First-principles data

BaNiC2O6 in R-3m was studied in MACE-MPA-0 (machine-learned potential) (remark: not the ground state; without LO-TO splitting), where its highest optical phonon frequency at Γ equals 1389 cm-1.
Within TM, FePt3B4 in Pmm2 (on the lattice of FeNi3B4) is found to have a density of states within about 0.2 eV of the Fermi energy of 0.301 states/eV per atom.
Ta2W3Mo2 in R-3m was studied in EAM (force field), where its compression modulus equals 257 GPa.
Within PBEsol+DMFT, NbMnFeGa in P-43m (on the lattice of VMnFeGa) is found to have a calculated band-gap energy of 0.00 eV.